Calculated properties

When the reaction [C5H7O2]* + HfCpCl3 → Cl* + [C5H7O2]Hf(C5H5)Cl2* (HfCpCl3 = trichloro(cyclopentadienyl)hafnium) at a full inhibitor layer of acetylacetone (enol) (bound by Hacac + OH* → C5H7O2* + H2O; 3.3 per nm²) on non-crystalline HfO$_2$ with 6.7 surface OH groups per square nanometer (A = 1.19 nm², P = 10 Pa) is calculated with transition-state theory on HSE06-D3(BJ)//r2SCAN+rVV10 (remark: not checked against measurements; from a constrained structure, not a true saddle; in the adsorbed product the ligand only bridges to the surface; one patch of a glass that a learned potential made; the true top may be higher; with estimated vibrations), the log10(k$_{rev}$/s⁻¹) at 250 °C is 2.0.